Within r2SCAN ΔSCF on r2SCAN+rVV10 geometries, a surface Hf atom (bonded to 5 O and N, and to Cl of the adsorbate; 1.3 Å below the adsorbate-free surface's top heavy atom) beside intact adsorbed Cl2 on aminated monoclinic HfO2(001), with 3.8 bridging NH2 and 3.8 bridging OH per nm² (coverage 0.95 per nm²) (remark: its lab check passed, but had no case like this; the surface is metastable, as it has a lower form; at best metastable, as a reacted form is lower; a bond of the surface opens; less sure for a transition metal in a compound) is found to have a Hf 4f7/2 binding energy shift relative to the substrate peak of -0.12 eV, a Hf 4f7/2 CLS in the initial-state approximation, relative to the substrate peak of -0.24 eV and a relaxation contribution to the Hf 4f7/2 chemical shift with respect to the substrate peak of 0.12 eV.